According to r²SCAN, Au3Ti2 (I4/mmm) has an a of 3.425 Å, a lattice constant c of 14.54 Å, a theoretical density of 13.37 g/cm3, an average nearest-neighbour interatomic distance of 2.798 Å and an average distance d_avg from Au to the 10 nearest atoms of 2.842 Å.

At the r²SCAN level, the (10-10) facet of PoY (Fm-3m) (film thickness 7.6 Å) shows a N(E) within ~0.2 eV of EF of 0.629 states/eV per atom.

At the optB88-vdW level, P_{S} in HgMgS4Zn2 (I-42m) (1 of 16 replaced) (remark: doubtful: it includes the strain energy of another functional's geometry) shows an energy of substitution of 2.57 eV.

At the r²SCAN level, FO7Ta3 (Cmmm) shows a formation energy of -3.16 eV/atom.

According to vdW-DF3-opt2, BaIr4Si4 (I4/m) (remark: doubtful: it includes the strain energy of another functional's geometry) has a formation energy of -0.72 eV/atom.

According to HSE, the (100) facet of Ba2CrFO3 (P4/nmm) (film thickness 5.9 Å) has an average nearest-neighbour interatomic distance of 2.161 Å, a film thickness t from the outermost nuclear positions of 4.056 Å and a shortest interatomic distance d_min of 1.821 Å.

According to r²SCAN+rVV10, a neutral Au-on-Bi antisite in InAu2Bi (Pmmn) (32-atom cell) has a N(E) within ~0.4 eV of EF of 0.369 states/eV per atom.

According to HSE, Be4HfZr (C2/m) has a theoretical energy band gap of 0.00 eV.

According to GGA-PBEsol, the (11-20) surface of Ge5SSe3Te (R3m) (7.9 Å film) has a conduction band minimum below the vacuum level of 4.14 eV.

At the r²SCAN level, neutral Zn_{Cu} (site 2 of 3) in Ca2Cu4Ge3Zn (P-4m2) (supercell size: 30 atoms) shows a N(E) within ~0.4 eV of EF of 0.368 states/eV per atom.

According to r²SCAN, the (010) facet of ordered In0.6Ga0.4P (Imm2) (film thickness 10.1 Å) has a conduction band minimum below the vacuum level of 3.81 eV.

According to rMS-RPBEl, neutral V_{Si} (site 3 of 7) in CSi13 (Imm2) (supercell of 28 atoms, under carbon-rich conditions) (remark: doubtful: it includes the strain energy of another functional's geometry) has a ΔEf of 4.04 eV.